r2SCAN+rVV10 predicts that the band of the umbrella of CH3 bonded to Si (3 modes per cell) at the reacting site before the step O-SiMe3* + ZrCp(NMe2)3 → O-Zr(C5H5)(NMe2)2* + SiMe3(NMe2) (earlier: SiMe3(NMe2) binds at O-H and loses NMe2 as HNMe2) on α-cristobalite SiO2(101) with 4.9 single silanols per nm² (1.6 nm² cell) (remark: not checked against measurements) has an IR band intensity per simulation cell (electric field along the surface normal) of 19 km/mol.